Calculated properties

1. hydroxylated α-Al$_{2}$O$_{3}$(0001) surface with 15.3 bridging OH groups per nm², C atom (in C6H16HfN2; bonded to 3 H and C; one of 2 alike) of the adsorbed product of the step O-H* + O-Hf(NEtMe)3* → (O)2Hf(NEtMe)2* + HNEtMe (earlier: Hf(NEtMe)4 binds at O-H and loses NEtMe as HNEtMe), coverage 0.73 per nm²: PBEsol ΔSCF on r2SCAN+rVV10 geometries (remark: not checked against measurements; the product may have lower forms) C 1s XPS chemical shift with respect to C bonded to 3 H and one C in gaseous tetrakis(ethylmethylamido)hafnium -1.22 eV